Computed values

[evGW0@r2SCAN] Ag3TeO3F3 (R3): computed lowest direct bandgap = 2.060 eV
[B3LYP] Ga4CdAs4Se (Cm), cell parameters taken from CdGa4P4Se: computed lowest direct bandgap = 2.049 eV
[HSE06+D3(BJ)] CH4N2O (P2_12_12), under an applied pressure of 1 GPa: computed lowest direct bandgap = 7.197 eV, harmonic mean of the directional hole effective masses = 3.024 m_e
[rev-vdW-DF2] gold(III) chloride (AuCl3) (P2_1/c), ε_biax = +0.5% in the (001) plane: computed lowest direct bandgap = 1.124 eV
[HSE] CsCoC4O4 (I-4): computed lowest direct bandgap = 5.310 eV
[B3LYP] SnTiBa2O6 (Fm-3m), ε_biax = -0.75% in the (001) plane: computed lowest direct bandgap = 5.058 eV
[HSE06+D3] S (P21/c): computed lowest direct bandgap = 3.614 eV
[HSE] In2Si2O7 (Fd-3m), +5.4% shear strain between [001] and [110]: computed lowest direct bandgap = 4.335 eV, total energy per atom referenced to zero strain = 7.628 meV per atom, shearing stress = 4.807 GPa